With r²SCAN, we obtain for an In atom (bonded to 5 O; 2.91 Å from the defect) at interstitial H (charge +1; as a hydroxyl; nearest metals Ga at 2.5 Å, In at 2.7 Å, Zn at 2.7 Å, In at 2.9 Å and Ga at 2.9 Å) in amorphous indium gallium zinc oxide with an atomic ratio of In:Ga:Zn = 1:2:1 (remark: such values missed their lab check, which had only other elements; a learned potential made the glass) a C_Q (e²qQ/h) of ¹¹⁵In of 173 MHz and an asymmetry parameter η of the electric field gradient tensor of 0.68.

With optB88-vdW//rev-vdW-DF2, we obtain for RuO(acac)(ads) → RuO(ads) + acac(ads) on Ru(10-15) (acac: acetylacetonate) (remark: this method puts whole depositions too far uphill) a reaction energy for separately adsorbed reactants and products of -0.34 eV.